First-principles data

r²SCAN run on orthorhombic RhSi (Pnma, no. 62), Co diffusion by exchange with a vacancy, Si-substitutional, in a pair with V_Si, axes chosen so that c > a > b (remark: not checked against measurements; activation energies built on it missed their lab check) finished: migration barrier Em (∥ [010]) = 0.63 eV, upper bound on the barrier to 3D long-range migration, Em = 1.67 eV, highest saddle-point energy for solute jumps, relative to the most stable solute–vacancy pair = 0.27 eV
r²SCAN run on w-AlN, B-Y pair (B_Al–Y_Al), charge 0, Cs symmetry, local vibrational mode: the 2nd highest of 3 (remark: may lie within the host's longitudinal optical band) finished: Δω_harm (¹¹B→¹⁰B at defect B) = 24.4 1/cm
BEEF-vdW on rescaled rev-vdW-DF2 geometries run on N migration (outward) at ScSi(010) (Sc termination), c < a < b setting, N overlayer of 5.2 nm⁻² (3/cell), least-bound adatom moving from its lowest-energy site at 2.15–4.3 Å depth to its lowest-energy site at ≤ 2.15 Å, the rest remaining on the surface (remark: not checked against measurements) finished: overall barrier height excluding zero-point energy = 1.20 eV
DD-r²SCAN run on 4H-SiC, P-vacancy pair (P_C–V_C), hexagonal and quasi-cubic C sites, net spin 1 μB at charge +2 and 0 μB at charge +1, metastable configuration at charge +2 (remark: such values missed their lab check) finished: vertical transition energy for radiative electron capture, initial charge state +2 = 1.71 eV, E_opt (vertical), electron photoionization to the conduction band from charge +1 = 2.95 eV, vertical transition energy for radiative hole capture, initial charge state +1 = 0.55 eV, vertical absorption energy for exciting a valence band electron to the defect at charge +2 = 1.79 eV
GGA-PBEsol run on GaN(10-10), with one NH2 on each top Ga and one H on each top N, band of the N-H stretch of hydrogen-bonded NH bonded to Ga and Hf (one mode per cell) at the reacting site after the step N-H* + HfCl4 → N-HfCl3* + HCl, 1.0 nm² cell (remark: the product may have lower forms) finished: mean bond distance of the stretching bonds = 1.046 Å
rev-vdW-DF2 run on the sublimation CdBr2(s) → CdBr2(g), layered structure, space group R-3m, 1 formula unit per primitive cell (remark: this method missed its lab check on differences between like compounds; the volume may be wrong, to judge by measurements; this functional's sublimation energies depend on the pseudopotentials) finished: sublimation energy excluding zero-point and thermal contributions = 153.1 kJ/mol, solid-to-gas enthalpy change at 298 K = 149.5 kJ/mol
r²SCAN run on amorphous multicomponent oxide with In, Ga and Zn cations in a mole ratio of 4:1:1, In atom (bonded to 6 O; 3.83 Å from the defect) at an O vacancy holding one H (charge -1; as H on metal; the missing O was bonded to 2 In, 1 Ga and 1 Zn; nearest metals Zn at 2.0 Å, In at 2.2 Å, In at 2.3 Å, Ga at 2.5 Å and Ga at 3.3 Å) (remark: such values missed their lab check, which had only other elements; a learned potential made the glass; it may ionize in a larger cell; metals trap two of the electrons, and in HSE06 such forms are almost never as stable as charge +1) finished: ¹¹⁵In nuclear quadrupole coupling constant (C_Q) = 170 MHz, η (EFG) = 0.76
r²SCAN run on beta-Ga₂O₃ (C2/m, no. 12), Si-Zn pair (Si_Ga–Zn_Ga), charge +1, at a 4-fold site of Ga, C1 symmetry, local vibrational mode: the 2nd highest of 4, mainly a stretch of O-Si (remark: its lab check passed, but had no case like this) finished: harmonic vibrational wavenumber = 873 1/cm, wavenumber ν̃ in the harmonic approximation (Si-30 replacing Si-28 on the defect's Si site) = 863 1/cm, harmonic LVM frequency with one ¹⁶O located 1.65 Å from the defect Si replaced by ¹⁸O = 860 1/cm
GGA-PBEsol run on single Zn adatom on the Mo(100) surface finished: d(ad–Mo), shortest, most stable site = 2.65 Å, height above the topmost atom of the clean surface at the most stable adsorption site = 1.36 Å, Bader charge in the most favourable adsorption site = -0.29 e, Hirshfeld spin moment (absolute value) of the adsorbed atom at its global-minimum adsorption site = 0.00 Bohr magnetons
harmonic transition-state theory on r²SCAN+rVV10//rev-vdW-DF2 run on the reaction Ru(dmpd)2* + O* → Ru(CH3C(CH)CHC(CH2)CH3)(dmpd)* + OH* on Ru(10-15) precovered with 5.9 O per nm², 1.69 nm² cell, dmpd: 2,4-dimethylpentadienyl (remark: the same calculation in rev-vdW-DF2 missed its lab check on clean surfaces' barriers; the layer rearranges into a higher form than its reference, and a lower one may exist; the search may have missed a lower arrangement of the layer; may be too fast, as any rise to the separated fragments isn't counted) finished: common logarithm of the rate constant of the forward reaction in s⁻¹ per site, at 200 °C and unit coverages = -4.5, common logarithm of the rate constant of the forward reaction in s⁻¹ per site, at 300 °C and unit coverages = -1.4, common logarithm of the rate constant of the forward reaction in s⁻¹ per site, at 400 °C and unit coverages = 0.7
harmonic transition-state theory on RPBE//rev-vdW-DF2 run on the reaction CH3OH* → CH3O* + H* on Ir(111) precovered with 1.9 (Cp) per nm², 1.61 nm² cell (remark: the layer has a lower arrangement that the search missed; any barrier to entering the layer is left out) finished: log₁₀ of the reaction probability per gas-surface collision at 300 °C, without blocking by the layer = -11.0
rev-vdW-DF2 run on aminated m-HfO₂(001) (bridging NH₂: 3.8 nm⁻², bridging OH: 3.8 nm⁻²), band of the symmetric Si-C stretch of CH3 bonded to Si (one mode per cell) at the reacting site after the step N-H* + SiMe3(NMe2) → N-SiMe3* + HNMe2, in-plane cell area of 1.1 nm² (remark: the product may have lower forms) finished: mean bond distance of the stretching bonds = 1.882 Å
r²SCAN on HSE06 geometries run on diamond-cubic Ge (Fd3̄m, no. 227), Ga-S pair (Ga_Ge–S_Ge), at the measured lattice, charge 0, spin 1/2, about C3v symmetry, nucleus: Ge with 4 Ge at 2.45 to 2.46 Å, 9.78 Å from the atom with the most spin, mean of 3 alike (remark: the cell is far too small for this state; sensitive to the k-mesh) finished: site spin magnetisation (Voronoi-cell integration) = 0.004 electrons
LAK ΔSCF on r²SCAN geometries run on amorphous Ga-Zn-O with Ga:Zn = 1:1, nearest metal to an H on metal at an O vacancy holding two H (charge 0) (remark: not checked against measurements; a learned potential made the glass; some sites include a lasting rearrangement of the glass) finished: mean Ga 2p core-level binding-energy shift over 9 Ga sites (relative to the Ga mean in the defect-free film) = 0.00 eV, ΔEB(Ga 2p) relative to the Ga average in the defect-free film (minimum of 9 Ga sites) = -0.57 eV, ΔBE(Ga 2p) relative to the Ga mean in the defect-free film (max of 9 Ga sites) = 0.41 eV, dispersion (1 s.d.) of gallium 2p core-level shifts among the 9 such sites occupied by gallium = 0.35 eV, mean core-level binding-energy shift ΔEB of Ga 2p (6 sites bonded to 3 O and 1 H, zero at the Ga average of the defect-free film) = -0.13 eV, mean core-level binding-energy shift ΔEB of Ga 2p (3 sites bonded to 4 O and 1 H, zero at the Ga average of the defect-free film) = 0.27 eV
PBEsol on r²SCAN geometries run on ZrC (Fm-3m), Sn on Zr's site, rich limits set by the pure elements or spontaneous vacancies, ignoring other compounds (remark: not checked against measurements) finished: dissolution energy of Sn from bulk Sn (Zr-rich) = 4.90 eV, dissolution energy of Sn from bulk Sn (C-rich) = 3.94 eV
PBE0-D3(BJ)/SMD//B3LYP-D4 run on aqueous cleavage of the Ge-H bond of GeH2(GeH3)-H (a cluster model of germanium) by acid hydrolysis with H3O⁺, 3 additional explicit water molecules, 1 M etchant, direct pathway without adduct formation (remark: this method missed its lab check; ωB97M-V's barriers for Ge and SiGe are far above those from measured etch rates) finished: overall free-energy barrier ΔG‡ (25 °C, largest climb from the reactants or any earlier minimum) = 140.2 kJ/mol, log10(k_Eyring/s⁻¹) per bond at 25 °C with 1 mol/L etchant = -11.8